Calculated properties

According to PBEsol, a 2D sheet of WTeSe (remark: without LO-TO splitting) has a top optical phonon of 284 cm-1.

According to GFN1-xTB (tight binding), ordered InP0.625As0.375 in Pm, no. 6 (remark: without LO-TO splitting) has a top optical phonon of 341 cm-1.

At the GFN1-xTB (tight binding) level, Ge3C in P63mc, no. 186 (remark: without LO-TO splitting) shows a top optical phonon of 521 cm-1.

According to PBE, Na4AsBr in I4/mmm, no. 139 (under biaxial strain of -3% in the (001) plane, other dimensions fixed) (remark: doubtful; without LO-TO splitting) has a top optical phonon of 228 cm-1.